First-principles data

Compound	Theory	Remark	Result
InAs–GaAs alloy (47% GaAs) doped with Zn to 10^19.3 cm⁻³ and grown at 700 °C at anion share 0.8	VASP (PBEsol)	-	log10 of the hole concentration in cm⁻³ 19.30; acceptor ionization energy 0.0181 eV; log10 of the solid solubility limit in atoms/cm³ 20.59; thermodynamic supersaturation -0.574 eV
WS2 with 20% MoS2, doped with 10^20.6 cm⁻³ Nb, grown at 1000 °C with anion share 0.3	our DFT code (r²SCAN)	-	log10 of the hole concentration in cm⁻³ 20.60; thermodynamic supersaturation 0.0774 eV
GaAs:Be (N_Be = 10^20.48 cm⁻³, T_growth = 900 °C, anion share = 0.72)	VASP (PBEsol)	-	log10 of the hole concentration in cm⁻³ 20.48; log10 of the solid solubility limit in atoms/cm³ 20.89; thermodynamic supersaturation -0.289 eV
niobium-doped MoTe2 with a dopant concentration of 10^20.7 cm⁻³, annealed at 425 °C after growth at 800 °C, an anion share of 0.7 and a hydrogen partial pressure of 10^0 bar	our DFT code (r²SCAN)	-	log10 of the hole concentration in cm⁻³ 20.70; acceptor ionization energy 0.0649 eV; log10 of the solid solubility limit in atoms/cm³ 20.95; thermodynamic supersaturation -0.112 eV
BAs, doped with 10^18.78 cm⁻³ Be, grown at 900 °C with anion share 0	HSE (25% exact exchange, 33% in cubic BN) defect energies in mass action	-	log10 of the hole concentration in cm⁻³ 18.78; thermodynamic supersaturation -0.140 eV
arsenic-doped ZnTe with a dopant concentration of 10^19.7 cm⁻³, annealed at 700 °C after growth at 1000 °C, an anion share of 0.9 and a hydrogen partial pressure of 10^0 bar	VASP (PBEsol with hybrid band edges)	-	log10 of the hole concentration in cm⁻³ 18.98; log₁₀ of the charge carried by compensating defects in e per cm³ 19.31; thermodynamic supersaturation 0.320 eV
Si, doped with 10^19 cm⁻³ Ga, grown at 1100 °C	VASP (PBEsol)	-	log10 of the hole concentration in cm⁻³ 19.00; log₁₀ of the charge carried by compensating defects in e per cm³ 13.31; thermodynamic supersaturation -0.385 eV
cubic BN doped with beryllium to a concentration of 10^18.7 cm⁻³ and annealed at 575 °C after growth at 1700 °C, anion share 1 and a hydrogen pressure of 10^−3.5 bar	VASP (PBEsol)	hydrogen from H2 or its compound with the anion, whichever gives it the lower chemical potential	log10 of the hole concentration in cm⁻³ 18.01; acceptor ionization energy 0.174 eV; thermodynamic supersaturation -0.968 eV
germanium grown at 450 °C with gallium and antimony doping concentrations of 10^17.2 and 10^19 cm⁻³	VASP (PBEsol with hybrid band edges)	-	log10 of the hole concentration in cm⁻³ 7.978; log10 of the solid solubility limit in atoms/cm³ 20.22
CuI–CuBr alloy (20% CuBr) doped with Li to 10^16.5 cm⁻³ and grown at 240 °C at anion share 0.81	VASP (PBEsol with hybrid band edges)	-	log10 of the hole concentration in cm⁻³ 18.59; acceptor ionization energy 0.167 eV; log₁₀ of the charge carried by compensating defects in e per cm³ 17.35
BP:Be (N_Be = 10^18 cm⁻³, T_growth = 1100 °C, anion share = 0.2)	our DFT code (r²SCAN)	-	log10 of the hole concentration in cm⁻³ 17.82; acceptor ionization energy 0.0727 eV; thermodynamic supersaturation -0.612 eV
CuGaS2–CuGaSe2 mixed crystal with 45% CuGaSe2 and Zn impurities at a density of 10^20.7 cm⁻³ (growth conditions: 950 °C, anion share 1, copper share 1)	VASP (PBEsol with hybrid band edges)	-	log10 of the hole concentration in cm⁻³ 18.14